a shorted capacitor of tetragonal (P4mm) BaTiO3 (001) on SrO-ended SrRuO3(001) and under Al(001), 17 cation planes thick, ending in TiO2, cubic perovskite SrRuO3 and fcc Al strained to fit the film, abrupt single-domain model, polarized away from the top interface by LDA on r2SCAN+rVV10 geometries (remark: not checked against measurements; an electrode reconstructed; sensitive to spin; carriers spilled into the film in r2SCAN+rVV10, so barriers and fields reflect a pinned band edge, not the interface) => out-of-plane electric field in the film (negative when opposite to the polarization) 1.0 MV/cm
shorted FeCAP made of (001)-oriented Pca21 Hf0.5Zr0.5O2 and (111)-oriented, tantalum-terminated TaN electrodes, 8 cation planes across the film, ordered alloy, misfit taken up by straining the rock-salt TaN, abrupt single-domain approximation, P measured from cubic fluorite, 1/2 N inserted per terminal cation at the top interface, downward polarization by TASK on r2SCAN+rVV10 geometries (remark: not checked against measurements; an electrode reconstructed) => out-of-plane electric field in the film (negative when opposite to the polarization) 4.8 MV/cm
shorted FeCAP made of (001)-oriented Pca21 ZrO2 and (111)-oriented, titanium-terminated TiN electrodes, 8 cation planes thick, rock-salt TiN strained to fit the film, abrupt single-domain model, polarization counted from cubic fluorite, with 1/2 O added for each outermost cation at its top interface, polarized away from the top interface by r2SCAN+rVV10 (remark: not checked against measurements; a band edge is near the Fermi level in r2SCAN+rVV10, so carriers may spill into the film) => out-of-plane electric field in the film (negative when opposite to the polarization) -1.9 MV/cm
W/o-HfO2/W stack in short circuit ((001)-oriented Pca2_1 film, (110)-oriented metal), 8 cation planes thick, bcc W strained to fit the film, abrupt single-domain model, polarization counted from cubic fluorite, with 1/2 O added and 1/2 H added for each outermost cation at its top interface, polarized toward the top interface by r2SCAN+rVV10 (remark: not checked against measurements) => out-of-plane electric field in the film (negative when opposite to the polarization) 1.5 MV/cm
a shorted capacitor of polar (Pca21) ZrO2 (001) between Re(0001) electrodes, 8 cation planes thick, hcp Re strained to fit the film, abrupt single-domain model, polarization counted from cubic fluorite by self-consistent HSE06 on r2SCAN+rVV10 geometries (remark: not checked against measurements; the electrode is strained by up to 6.0%; a hybrid is unreliable in the metal) => out-of-plane electric field in the film (negative when opposite to the polarization) 5.7 MV/cm
short-circuited Pt(111)/wurtzite AlN(0001)/Pt(111) capacitor, 8 cation planes thick, fcc Pt strained to fit the film, abrupt single-domain model, with 1/3 N removed and 1/3 O added for each outermost cation at its top interface, polarized away from the top interface by PBEsol on r2SCAN+rVV10 geometries (remark: not checked against measurements; an electrode reconstructed) => out-of-plane electric field in the film (negative when opposite to the polarization) 0.6 MV/cm
a shorted capacitor of tetragonal (P4mm) PbTiO3 (001) on SrO-ended SrRuO3(001) and under Pt(001), 17 cation planes thick, ending in TiO2, cubic perovskite SrRuO3 and fcc Pt strained to fit the film, abrupt single-domain model, polarized away from the top interface, reached by spontaneous reversal from the opposite polarity by TASK on r2SCAN+rVV10 geometries (remark: not checked against measurements; carriers spilled into the film in r2SCAN+rVV10, so barriers and fields reflect a pinned band edge, not the interface) => out-of-plane electric field in the film (negative when opposite to the polarization) -3.9 MV/cm
tetragonal P4mm PbZr0.5Ti0.5O3(001) ferroelectric capacitor with Rh(001) electrodes under short-circuit boundary conditions, cation-plane thickness 17, (Zr,Ti)O2 terminations, ordered Zr-Ti alloy, fcc rhodium electrodes strained to the film, idealized abrupt single-domain model by r2SCAN+rVV10 (remark: not checked against measurements; the electrode is strained by up to 6.0%) => out-of-plane electric field in the film (negative when opposite to the polarization) -2.9 MV/cm
a shorted capacitor of wurtzite Ga0.67Sc0.33N (0001) between N-ended VN(111) electrodes, 8 cation planes thick, ordered alloy with zigzag chains of the rarer cation, rock-salt VN strained to fit the film, abrupt single-domain model by PBEsol on r2SCAN+rVV10 geometries (remark: not checked against measurements; an electrode reconstructed) => out-of-plane electric field in the film (negative when opposite to the polarization) -1.8 MV/cm
Mo/o-HfO2/Mo stack in short circuit ((001)-oriented Pca2_1 film, (110)-oriented metal), 8 cation planes thick, bcc Mo strained to fit the film, abrupt single-domain model, polarization counted from cubic fluorite, with 1/2 H added for each outermost cation at its top interface, polarized away from the top interface by RPBE on r2SCAN+rVV10 geometries (remark: not checked against measurements) => out-of-plane electric field in the film (negative when opposite to the polarization) 3.0 MV/cm
a shorted capacitor of tetragonal (P42/nmc) ZrO2 (100) between O-ended IrO2(100) electrodes, 8 cation planes thick, clamped to the polar phase's lattice, pseudocubic indices, fourfold axis in the plane along the polar phase's long axis, rutile IrO2 strained to fit the film, single domain by RPBE on r2SCAN+rVV10 geometries (remark: not checked against measurements) => magnitude of E_⊥ in the film 0.0 MV/cm
short-circuited Nb(111)/wurtzite Al0.67Sc0.33N(0001)/Nb(111) capacitor, 8-cation-layer monodomain film, minority cations ordered in zigzag chains, sharp interfaces, bcc Nb electrodes strained to the film lattice by RPBE on r2SCAN+rVV10 geometries (remark: not checked against measurements; the electrode is strained by up to 5.3%) => out-of-plane electric field in the film (negative when opposite to the polarization) -1.3 MV/cm
polar o-phase (Pca21) Hf0.5Zr0.5O2 (111) layer between two grounded Pt (111) contacts, 6 cation planes thick, ordered alloy, fcc Pt strained to fit the film, abrupt single-domain model, polarization counted from cubic fluorite, with 1/2 O removed and 1/2 N added for each outermost cation at its top interface, polarized away from the top interface by r2SCAN+rVV10 (remark: not checked against measurements) => out-of-plane electric field in the film (negative when opposite to the polarization) 1.7 MV/cm
short-circuited Mo(110)/wurtzite Al0.67Sc0.33N(0001)/Mo(110) capacitor, 8 cation planes thick, ordered alloy with zigzag chains of the rarer cation, bcc Mo strained to fit the film, abrupt single-domain model, with Sc in place of all the outermost cations at its top interface, polarized away from the top interface by TASK on r2SCAN+rVV10 geometries (remark: not checked against measurements; carriers spilled into the film in r2SCAN+rVV10, so barriers and fields reflect a pinned band edge, not the interface) => out-of-plane electric field in the film (negative when opposite to the polarization) 13.4 MV/cm
shorted FeCAP made of (001)-oriented Pca21 HfO2 and (111)-oriented, nitrogen-terminated HfN electrodes, thickness: 8 cation planes, electrodes: HfN (B1) strained to the film, model: abrupt single-domain, P reference: cubic fluorite by RPBE on r2SCAN+rVV10 geometries (remark: not checked against measurements; the electrode is strained by up to 5.8%; an electrode reconstructed) => out-of-plane electric field in the film (negative when opposite to the polarization) 1.7 MV/cm
a shorted capacitor of polar (Pca21) Hf0.5Zr0.5O2 (001) between Mo(110) electrodes, 8 cation planes thick, ordered alloy, bcc Mo strained to fit the film, abrupt single-domain model, polarization counted from cubic fluorite, with Ru in place of the metal of the electrode's first plane at its top interface, polarized toward the top interface by PBEsol on r2SCAN+rVV10 geometries (remark: not checked against measurements; an electrode reconstructed) => out-of-plane electric field in the film (negative when opposite to the polarization) 4.8 MV/cm
short-circuited Cu(111)/wurtzite Ga0.67Sc0.33N(0001)/Cu(111) capacitor, thickness 8 cation planes, cation-ordered alloy (zigzag chains of the less abundant cation), fcc-Cu strained in plane to the ferroelectric, atomically sharp interfaces, monodomain by RPBE on r2SCAN+rVV10 geometries (remark: not checked against measurements) => out-of-plane electric field in the film (negative when opposite to the polarization) 0.1 MV/cm
shorted Pt(111)/w-Al0.67Sc0.33N(0001)/Pd(111) stack, listed bottom/film/top, 8 cation planes thick, ordered alloy with zigzag chains of the rarer cation, fcc Pt and fcc Pd strained to fit the film, abrupt single-domain model, polarized toward the top interface by RPBE on r2SCAN+rVV10 geometries (remark: not checked against measurements) => out-of-plane electric field in the film (negative when opposite to the polarization) 0.0 MV/cm
Cu/o-Hf0.5Zr0.5O2/Cu stack in short circuit ((001)-oriented Pca2_1 film, (110)-oriented metal), 8 cation layers thick, ordered alloy, fcc Cu strained to match the film, abrupt interfaces, single domain, polarization relative to cubic fluorite by LDA on r2SCAN+rVV10 geometries (remark: not checked against measurements) => out-of-plane electric field in the film (negative when opposite to the polarization) 2.4 MV/cm
polar o-phase (Pca21) Hf0.5Zr0.5O2(001) with RuAl(110) top and bottom contacts shorted together, 8 cation planes thick, ordered alloy, CsCl-type RuAl strained to fit the film, abrupt single-domain model, polarization counted from cubic fluorite, with 1 O removed for each outermost cation at its top interface, polarized toward the top interface by RPBE on r2SCAN+rVV10 geometries (remark: not checked against measurements; a band edge may be pinned at the Fermi level) => out-of-plane electric field in the film (negative when opposite to the polarization) -5.5 MV/cm
a shorted capacitor of polar (Pca21) Hf0.5Zr0.5O2 (001) between Ta(110) electrodes, 8 cation planes thick, ordered alloy, bcc Ta strained to fit the film, abrupt single-domain model, polarization counted from cubic fluorite by r2SCAN+rVV10 (remark: not checked against measurements) => out-of-plane electric field in the film (negative when opposite to the polarization) 3.3 MV/cm
shorted capacitor of wurtzite Al0.67Sc0.33N (0001) on Pt(111) and under Zr-ended ZrN(111), 8 cation planes thick, ordered alloy with zigzag chains of the rarer cation, fcc Pt and rock-salt ZrN strained to fit the film, abrupt single-domain model, polarized away from the top interface by r2SCAN+rVV10 (remark: not checked against measurements) => out-of-plane electric field in the film (negative when opposite to the polarization) 7.2 MV/cm
a shorted capacitor of polar (Pca21) Hf0.5Zr0.5O2 (001) between Si-ended WSi2(001) electrodes, 8 cation planes thick, ordered alloy, tetragonal WSi2 strained to fit the film, abrupt single-domain model, polarization counted from cubic fluorite by PBEsol on r2SCAN+rVV10 geometries (remark: not checked against measurements) => out-of-plane electric field in the film (negative when opposite to the polarization) 4.9 MV/cm
Ir(110)/m-Hf0.5Zr0.5O2(001) (P21/c)/Ir(110) capacitor under short-circuit boundary conditions, 8 cation planes thick, ordered alloy, clamped to the polar phase's lattice, twofold axis a along the polar phase's long axis, fcc Ir strained to fit the film, abrupt single-domain model by PBEsol on r2SCAN+rVV10 geometries (remark: not checked against measurements) => magnitude of E_⊥ in the film 0.0 MV/cm
Mo/o-ZrO2/Mo stack in short circuit ((001)-oriented Pca2_1 film, (110)-oriented metal), d = 8 cation planes, bcc Mo electrodes pseudomorphically strained to the film, abrupt single-domain model, fluorite-referenced polarization (cubic reference), per top-interface outermost cation −1/2 O, +1/2 N, polarization facing the top interface by PBEsol on r2SCAN+rVV10 geometries (remark: not checked against measurements) => out-of-plane electric field in the film (negative when opposite to the polarization) -3.5 MV/cm
shorted FeCAP made of (001)-oriented Pca21 Hf0.5Zr0.5O2 and (111)-oriented, nitrogen-terminated TiN electrodes, 8 cation planes, ordered alloy model, TiN in the rock-salt structure strained to fit the film, abrupt interfaces with a single polar domain, P counted from cubic fluorite, 1/2 O taken out for each outermost cation at the top interface, polarized away from the top interface by r2SCAN+rVV10 (remark: not checked against measurements) => out-of-plane electric field in the film (negative when opposite to the polarization) 10.8 MV/cm
Pt(110)/m-ZrO2(001) (P21/c)/Pt(110) capacitor under short-circuit boundary conditions, thickness 8 cation planes, lattice fixed to that of the polar phase, twofold (a) axis along the long axis of the polar phase, fcc Pt electrodes matched to the film, abrupt single-domain by PBEsol on r2SCAN+rVV10 geometries (remark: not checked against measurements; the electrode is strained by up to 5.3%; an electrode reconstructed) => magnitude of E_⊥ in the film 0.8 MV/cm
a shorted capacitor of tetragonal (P42/nmc) Hf0.5Zr0.5O2 (100) between O-ended RuO2(100) electrodes, 8 cation planes thick, ordered alloy, clamped to the polar phase's lattice, pseudocubic indices, fourfold axis in the plane along the polar phase's long axis, rutile RuO2 strained to fit the film, abrupt single-domain model by RPBE on r2SCAN+rVV10 geometries (remark: not checked against measurements; an electrode reconstructed) => magnitude of E_⊥ in the film 0.2 MV/cm
a shorted capacitor of tetragonal (P4mm) BaTiO3 (001) between Ru(0001) electrodes, 11 cation planes thick, ending in BaO, hcp Ru strained to fit the film, single domain by LDA on r2SCAN+rVV10 geometries (remark: not checked against measurements; an interface reacted) => out-of-plane electric field in the film (negative when opposite to the polarization) 0.5 MV/cm
Rh/o-Hf0.5Zr0.5O2/Rh stack in short circuit ((001)-oriented Pca2_1 film, (111)-oriented metal), 8 cation layers thick, ordered alloy, fcc Rh strained to match the film, abrupt interfaces, single domain, polarization relative to cubic fluorite by r2SCAN+rVV10 (remark: not checked against measurements; the electrode is strained by up to 5.4%) => out-of-plane electric field in the film (negative when opposite to the polarization) 3.2 MV/cm
shorted FeCAP made of (001)-oriented Pca21 Hf0.5Zr0.5O2 and (0001)-oriented, titanium-terminated TiB2 electrodes, 8 cation planes in the ordered alloy film, lattice mismatch taken up by straining the AlB2-type TiB2, sharp-interface monodomain model, polarization relative to the cubic fluorite parent by r2SCAN+rVV10 (remark: not checked against measurements; a band edge is near the Fermi level in r2SCAN+rVV10, so carriers may spill into the film) => out-of-plane electric field in the film (negative when opposite to the polarization) -4.0 MV/cm
a shorted capacitor of wurtzite GaN (0001) between Mo-ended MoN(0001) electrodes, 8 cation planes thick, NiAs-type MoN strained to fit the film, single domain by PBEsol in Quantum ESPRESSO on r2SCAN+rVV10 geometries (remark: not checked against measurements; an interface reacted; a band edge is near the Fermi level in r2SCAN+rVV10, so carriers may spill into the film) => out-of-plane electric field in the film (negative when opposite to the polarization) 3.0 MV/cm